Computed values

InWO4 [C2/m] by a learned potential, on a structure that the potential relaxed and DFT didn't => volume after relaxation with a machine-learning interatomic potential instead of DFT 11.77 Å3/atom, energy of formation ΔEf from a machine-learned interatomic potential at the geometry optimized with that potential rather than DFT -2.045 eV/atom, ΔE_MLIP vs. competing phases (MLIP-relaxed, not DFT-relaxed) 10 meV/atom
Sc3In3N2O2F20 [P-1] by r²SCAN => bulk modulus B 38 GPa